Computed values

According to PET-OMat-S (machine-learned potential), ceria (CeO₂) (-2.4% biaxial strain in the (001) plane, other dimensions held) has a strain energy per atom of 22.06 meV/atom and an avg. in-plane stress (+ = tension) of -11.39 GPa.

According to DFT (r2SCAN), Cu₂BaGeS₄ [P3₁21] (+1.6% biaxial strain in the (0001) plane, other dimensions held) has a strain energy per atom of 4.758 meV/atom and an avg. in-plane stress (+ = tension) of 2.115 GPa.

According to CHGNet 0.3.0 (machine-learned potential), Pb₂SeTe [R3̄m] (-3% biaxial strain in the (0001) plane) has a strain energy per atom of 3.577 meV/atom and an avg. in-plane stress (+ = tension) of -0.651 GPa.

At the DFT (r2SCAN) level, CoTa₂ [I4/mcm] (+2% biaxial strain in the (110) plane) shows a strain energy per atom of 10.97 meV/atom and an avg. in-plane stress (+ = tension) of 5.322 GPa.

At the SOGGA level, Zn₄MgS₄Se [R3m] (+1% biaxial strain in the (0001) plane) shows a strain energy per atom of 1.544 meV/atom and an avg. in-plane stress (+ = tension) of 1.339 GPa.

At the DFT (PBEsol) level, wurtzite SiGe (+1.2% shear strain between [11-20] and [0001]) shows a strain energy per atom of 0.428 meV/atom and a stress in shear of 0.537 GPa.

According to DFT (PBEsol), TeO₂ [Fdd2] (+2% uniaxial strain along [010], other dimensions held) (remark: doubtful: it relaxed to a cell whose proportions differ from the given one's by over 8%) has a strain energy per atom of 2.409 meV/atom and a uniaxial stress (+ tensile, − compressive) of 2.717 GPa.

According to DFT (PBEsol), alpha-GaAgO₂ [R3̄m] (+2% uniaxial strain along [11-20]) has a strain energy per atom of 2.861 meV/atom and a uniaxial stress (+ tensile, − compressive) of 3.769 GPa.

At the SevenNet-0 (machine-learned potential) level, Ta₂O₅ [Cmmm] (+3.6% biaxial strain in the (100) plane, other dimensions held) shows a strain energy per atom of 57.64 meV/atom and an avg. in-plane stress (+ = tension) of 16.57 GPa.

According to MACE-MPA-0+D3(BJ) (machine-learned potential), 2H-WS₂ [P6₃/mmc] (+0.75% biaxial strain in the (0001) plane) has a strain energy per atom of 1.942 meV/atom and an avg. in-plane stress (+ = tension) of 2.271 GPa.

At the DFT (PBEsol) level, Sc₄CaSrO₈ [F4̄3m] (+2.25% biaxial strain in the (110) plane) shows a strain energy per atom of 9.575 meV/atom and an avg. in-plane stress (+ = tension) of 5.048 GPa.

At the DFT (PBEsol) level, Zn₃Mg₂S₄Te [R3m] (-0.75% biaxial strain in the (0001) plane) shows a strain energy per atom of 0.924 meV/atom and an avg. in-plane stress (+ = tension) of -0.894 GPa.

At the DFT (r2SCAN) level, ScGaAlN3 [I4mm] (+4.5% biaxial strain in the (110) plane, other dimensions held) shows a strain energy per atom of 55.16 meV/atom and an avg. in-plane stress (+ = tension) of 17.44 GPa.

According to PET-OMat-S (machine-learned potential), rock-salt BaO [Fm-3m] (+1% biaxial strain in the (001) plane) has a strain energy per atom of 1.693 meV/atom and an avg. in-plane stress (+ = tension) of 1.190 GPa.

At the r2SCAN+D3(BJ)-ATM level, zinc-blende AlP [F-43m] (+2.4% uniaxial strain along [111]) shows a strain energy per atom of 5.875 meV/atom and a uniaxial stress (+ tensile, − compressive) of 3.860 GPa.

According to DFT (r2SCAN), Zn3CdO2S2 [C2] (+2% biaxial strain in the (001) plane) has a strain energy per atom of 4.487 meV/atom and an avg. in-plane stress (+ = tension) of 2.196 GPa.

According to r2SCAN+D4, Cd2Zn3S2Se3 [Imm2] (+1% biaxial strain in the (001) plane) has a strain energy per atom of 0.941 meV/atom and an avg. in-plane stress (+ = tension) of 0.639 GPa.

At the SevenNet-l3i5 (machine-learned potential) level, Al₃InP₃As [Pmm2] (+0.75% biaxial strain in the (001) plane) shows a strain energy per atom of 0.805 meV/atom and an avg. in-plane stress (+ = tension) of 0.751 GPa.

At the r2SCAN+D3(BJ) level, AgHS [Aem2] (+1.5% biaxial strain in the (100) plane) shows a strain energy per atom of 0.223 meV/atom and an avg. in-plane stress (+ = tension) of 0.135 GPa.

According to DFT (r2SCAN), Mg₂Si [Fm3̄m] (+2% biaxial strain in the (111) plane, other dimensions held) has a strain energy per atom of 7.602 meV/atom and an avg. in-plane stress (+ = tension) of 2.755 GPa.

According to PET-OMat-S (machine-learned potential), MoW₂GeC₄ [P3m1] (+1% biaxial strain in the (11-20) plane) has a strain energy per atom of 2.319 meV/atom and an avg. in-plane stress (+ = tension) of 3.023 GPa.

At the DFT-LDA level, corundum-type In2O3 [R-3c] (+0.75% biaxial strain in the (11-20) plane) shows a strain energy per atom of 1.090 meV/atom and an avg. in-plane stress (+ = tension) of 1.800 GPa.

At the vdW-DF-C09 level, AlGaN₂ [Pmmn] (-1% biaxial strain in the (100) plane) shows a strain energy per atom of 3.394 meV/atom and an avg. in-plane stress (+ = tension) of -6.091 GPa.

At the SevenNet-0 (machine-learned potential) level, InGa3N4 [P-43m] (+1% uniaxial strain along [110]) shows a strain energy per atom of 0.775 meV/atom and a uniaxial stress (+ tensile, − compressive) of 1.936 GPa.

According to PET-OMat-S (machine-learned potential), PdWHf₂ [P4/mmm] (+3% uniaxial strain along [110]) has a strain energy per atom of 8.058 meV/atom and a uniaxial stress (+ tensile, − compressive) of 4.766 GPa.

According to DFT (PBEsol), scheelite VLuO₄ (+1% biaxial strain in the (110) plane, other dimensions held) has a strain energy per atom of 2.441 meV/atom and an avg. in-plane stress (+ = tension) of 3.419 GPa.

At the CHGNet 0.3.0 (machine-learned potential) level, In4N2PSb [P3m1] (-2% biaxial strain in the (0001) plane) (remark: doubtful: it relaxed to a cell whose proportions differ from the given one's by over 8%) shows a strain energy per atom of 2.942 meV/atom and an avg. in-plane stress (+ = tension) of -0.934 GPa.

At the PET-OMat-S (machine-learned potential) level, Sn₂Pb₃SeTe₄ [R3̄m] (-0.8% biaxial strain in the (11-20) plane) shows a strain energy per atom of 0.901 meV/atom and an avg. in-plane stress (+ = tension) of -0.564 GPa.

At the DFT (PBEsol) level, RbCsTe [P4/nmm] (-1.5% biaxial strain in the (001) plane) shows a strain energy per atom of 1.609 meV/atom and an avg. in-plane stress (+ = tension) of -0.316 GPa.

According to GFN1-xTB (tight binding), γ-Si3N4 [Fd-3m] (+2.4% uniaxial strain along [001], other dimensions held) has a strain energy per atom of 7.207 meV/atom and a uniaxial stress (+ tensile, − compressive) of 10.45 GPa.

According to DFT (PBEsol), V₂HfSrO₈ [C2/m] (+1.5% uniaxial strain along [001], other dimensions held) has a strain energy per atom of 1.091 meV/atom and a uniaxial stress (+ tensile, − compressive) of 1.491 GPa.

At the DFT (r2SCAN) level, HfBa₂S₄ [I4/mmm] (-2.25% biaxial strain in the (001) plane) shows a strain energy per atom of 13.19 meV/atom and an avg. in-plane stress (+ = tension) of -3.589 GPa.